DFT results

Q: What does transition-state theory on HSE06-D3(BJ)//r²SCAN+rVV10 give for the reaction Ru(EtCp)* + H2 → RuH(EtCp)* + H* (with that H on an atom that held the fragment) on methylated amorphous SiO2 (a model of SiOCH), with 2.8 Si-CH3 and 1.4 OH per nm², carrying the product of O-H* + Ru(EtCp)2 → O-Ru(EtCp)* + EtCpH (lateral cell area 1.45 nm², under 10 Pa of gas) (remark: not checked against measurements; one patch of a glass that a learned potential made; the precursor's own reaction is doubtful; the slab may have a lower form)?
A: The Arrhenius activation energy of the reaction from the adsorbed state at 250 °C is 0.88 eV, the log10 of the rate constant from the adsorbed state in s⁻¹ at 250 °C is 4.7, the decadic logarithm of the reverse reaction rate constant, k in s⁻¹, at 250 °C is 12.9 and the log10 of the gross forward rate per site in s⁻¹ at 250 °C, not corrected for the reverse reaction is -1.2.